crystal  case  theory  remark  result
Pca2_1 Hf0.5Zr0.5O2 (010) slab in vacuum (4 cation layers)  P along c, Hf and Zr ordered on alternate planes, F substituted for 2 O per 27 Å² on each face, 2 F per O removed  PBEsol on r²SCAN+rVV10 geometries  not checked against measurements; the bare film is only metastable; it may have no barrier to the lower form; only metastable  E(products) − E(reactants) per O replaced by 2 F when the clean slab reacts with HF and liberates H2O -2.232 eV
Pca2_1 HfO2 (010) slab in vacuum (6 cation layers)  polar c axis, coverage of 1 HCl per 26 Å² on each face  r²SCAN+rVV10  not checked against measurements; the bare film is only metastable  total-energy change on adsorption per HCl added to the pristine slab (negative if stabilizing) -2.264 eV
Pca2_1 ZrO2 (011) slab in vacuum (8 cation layers)  polar c axis, 1×2 supercell, 3 OH⁻ adsorbed on the positive surface and as many H⁺ on the negative surface per 76 Å² cell  PBEsol on r²SCAN+rVV10 geometries  not checked against measurements; includes the effect of the field from its faces' net charge; the bare film is only metastable; it may have no barrier to the lower form; only metastable  ΔE per surface charge pair added by H2O uptake, vs. the bare slab (negative if favorable) -2.247 eV